Calculations on an In atom (neighbours O at 2.06, 2.06, 2.06, 2.09 and 2.25 Å; nearest metal Ga at 3.05 Å) in amorphous In-Ga-Zn oxide (In:Ga:Zn = 5:1:3) (defect-free, quenched sample 6) with r2SCAN meta-GGA (remark: not checked against measurements; a learned potential made the glass) yield an initial-state ΔBE(In 1s) vs. the In mean in the defect-free film of -0.17 eV.